Computed values

With HSE06, we obtain for Y6Zn3AlGa2 (space group Immm) (+3.6% uniaxial strain along [001]) a volume of 23.5 Å3/atom.
Calculations on Mg2Hf2GeO8 (space group C2) with PBEsol yield a volume of 11.9 Å3/atom.